Crystal; Space group; System; Theory; Remark; Result
a single Cu adatom on Pt(111) under 1.5% of biaxial compression; -; -; r2SCAN+rVV10; "this method missed its lab check on metal adatoms; the program warned about an electronic state"; ΔE_ads from the free atom (negative = exothermic) -3.657 eV
4H-carborundum; -; Si_C-V_C, h and k C sites, moment 1 μB for q = +1 and 0 μB for q = 0, metastable structure for q = +1; HISS; such values missed their lab check; "vertical emission energy for recombination of a conduction band electron with the defect in charge state +1 1.44 eV; vertical optical ionization energy, electron to the conduction band, initial charge state 0 2.77 eV; vertical optical emission energy, defect to valence band, charge 0 before capture 0.91 eV; vertical photoionization energy for hole emission from charge state +1 2.24 eV"
α-Al2O3(0001) (hydroxylated, 15.3 μ-OH/nm²); -; ordered monolayer of the aminosilane C16H34F3NSi (O-H* + R-SiMe2(NMe2) → O-SiMe2R* + HNMe2, R = 12,12,12-trifluorododecyl), 2.56 molecules/nm², 2 per cell; rev-vdW-DF2; "this kind of calculation missed its lab check; such changes were mostly too negative"; WF shift vs. uncoated substrate (flat-band vacuum-level step) 1.74 eV
reaction in which H2O2 in water oxidizes the indium–arsenic bond of the InAs model cluster In(OH)2(H2O)-AsH2; -; no additional explicit water molecules, 1 M etchant, stepwise oxidation; r2SCAN-D4/SMD//B3LYP-D4; "this method missed its lab check; includes the metal's uptake of water; the metal may hold too few waters"; "ΔG_TS4 relative to the sum of the isolated reactants (In-As scission, T = 25 °C) -233.5 kJ mol⁻¹; Gibbs free energy of the product complex relative to the separated reactants at 25 °C -253.6 kJ mol⁻¹"
amorphous indium gallium zinc oxide with an atomic ratio of In:Ga:Zn = 2:3:1; -; "In atom (bonded to 6 O; 3.48 Å from the defect) at an O vacancy holding two H (charge 0; as two H on metals; the missing O was bonded to 1 In and 2 Ga; nearest metals Ga at 2.0 Å, In at 2.1 Å, Ga at 2.5 Å, In at 3.0 Å and Ga at 3.4 Å)"; DFT-r2SCAN; "not checked against measurements; a learned potential made the glass; with the core hole its sign may differ"; "initial-state In 1s core-level binding energy shift relative to the In average in the defect-free film 0.21 eV; defect-induced initial-state shift in the In 1s binding energy of the same atom 0.12 eV"
reaction Ir(C2H4)2(acac)* → Ir(C2H4)(acac)* + C2H4* on Ir(111) precovered with 5.6 NH per nm²; -; 1.61 nm² cell, acac: acetylacetonate; harmonic transition-state theory on RPBE//rev-vdW-DF2; "the layer has a lower arrangement that the search missed; the layer rearranges into a higher form than its reference, and a lower one may exist; the search may have missed a lower arrangement of the layer; may be too fast, as any rise to the separated fragments isn't counted; the reactant is unbound in this method, so this means little"; "log10 of the rate constant of the forward reaction in s⁻¹ at 200 °C 6.8; log10 of the rate constant of the forward reaction in s⁻¹ at 300 °C 8.2; log10 of the rate constant of the forward reaction in s⁻¹ at 400 °C 9.2"
amorphous In-Zn-O with In:Zn = 5:1; -; "Zn atom (neighbours O at 1.89, 1.98 and 2.02 Å; H at 1.69 Å; nearest metal In at 2.88 Å; 1.69 Å from the defect) at interstitial H (charge -1; as H on metal; nearest metals Zn at 1.7 Å, In at 2.0 Å, Zn at 2.5 Å, Zn at 3.2 Å and In at 3.3 Å)"; DFT-r2SCAN; "not checked against measurements; a learned potential made the glass; usually not the lowest form at this charge; without the cell's charged background, about 0.2 eV higher per unit of positive charge; with the core hole its sign may differ"; "initial-state Zn 1s core-level binding energy shift relative to the Zn average in the defect-free film 0.15 eV; defect-induced initial-state shift in the Zn 1s binding energy of the same atom 0.14 eV"
diamond (Fd-3m structure) in which germanium substitutes for 1.56% of the carbon atoms (2.8×10²¹ impurities per cubic centimeter); -; periodic charge-neutral doping, pristine r2SCAN lattice constants, SOC not included; DFT-r2SCAN; not checked against measurements; "dopant-induced shift of the lowest CBM sublevel -0.062 eV; unfolding weight of the lowest-energy CBM sublevel 51 %; ΔEC on doping, 2nd-lowest sublevel of the split edge 0.030 eV; spectral weight of the second-lowest CBM-derived level 45 %"
monoclinic HfO2; P21/c; Sn on Hf's site next to W on Hf's site, charge -1, spin 1/2, about C1 symmetry, nucleus: O with 2 Hf at 2.01 to 2.09 Å and 1 Sn at 2.09 Å, 3.85 Å from the atom with the most spin; r2SCAN on HSE06 geometries; "this charge is never the stable one; may be spin-contaminated; in a test radical the isotropic part was over 25% off the all-electron value"; "isotropic hyperfine interaction with the oxygen-17 nucleus 63.2 MHz; ¹⁷O dipolar hyperfine coupling T (A∥ = a_iso + 2T) 8.02 MHz"
interstitial C near the interface of amorphous HfO2 on amorphous InGaZn4O7; -; 1.1 Å into the amorphous InGaZn4O7 from interface 2, bonded to 3 O at charge +4, bonded to 1 In + 2 O at charge 0, Fermi level at the VBM of amorphous InGaZn4O7, against graphite; HISS; "one site in one model; not converged with the cell's size; an unsure charge correction; its depth differs with its charge; not checked against measurements"; defect formation energy in charge state +4 -11.70 eV
gallium(III) nitride; -; Cd_Ga-V_Ga, spin magnetic moments of 3 and 2 μB in charge states -1 and -2, respectively; DD-r2SCAN; "the spin is unsure; the pair isn't bound at some charges; such barriers missed their lab check, and real ones can be far lower"; "Marcus barrier for conduction-band electron capture by the -1 charge state 0.52 eV; ΔEb for h⁺ capture (Marcus), initial charge state -2 0.85 eV"
amorphous Ga-Zn oxide (Ga:Zn = 1:1); -; O atom (bonded to 2 Ga and 1 Zn at 1.85 to 1.97 Å), defect-free, quenched sample 4; LAK on r2SCAN geometries; "such values missed their lab check; a learned potential made the glass"; ¹⁷O quadrupole coupling C_Q (eQV_zz/h) 4.36 MHz
gallium(III) phosphide; F-43m; Zn_Ga at the P core of the 30° Shockley partial dislocation, Burgers vector 1/6⟨112⟩, line along ⟨110⟩, glide plane (111), core structure: glide set, with its core atoms paired along the line, one defect per 15.4 Å of line; HSE06 on r2SCAN geometries; "the same calculation in r2SCAN missed its lab check in Si; includes the potential of a charged line, which depends on the cell"; dislocation binding energy of the defect with charge -1, positive if attractive 0.45 eV
wurtzite Al0.67Sc0.33N(0001) film sandwiched between Ti-terminated TiN(111) electrodes under short-circuit conditions; -; 8 cation planes thick, ordered alloy with zigzag chains of the rarer cation, rock-salt TiN strained to fit the film, abrupt single-domain model, with 1/3 H added for each outermost cation at its top interface, polarized away from the top interface, at the interface that the polarization points away from; r2SCAN+rVV10; "not checked against measurements; the electrode is strained by up to 5.6%"; "d(outermost film cations–first electrode plane) 2.52 Å; buckling Δz of the first electrode plane 0.08 Å; net Bader charge on the half of the electrode adjacent to the interface 7.66 e/nm²; avg. Bader charge, outermost film H -0.64 e; avg. Bader charge, outermost film N -2.16 e; Δz_max of the film's H beyond its outermost cations 1.79 Å"
gaseous MoH(NHSiH2NHSiH3)Cp2; -; -; ωB97X-D3(BJ); -; dipole moment 4.22 D
rearranged bare monoclinic ZrO2(001) after adsorption of 8.4 HBr/nm²; -; removal of one surface atom as ZrBr4(g), cell area 1.07 nm²; HSE06//r2SCAN+rVV10; "not checked against measurements; a rebuilt layer, which a real surface needn't reach; an upper bound"; energy of removal at the most favourable site found, using surface ligands where any are needed 1.55 eV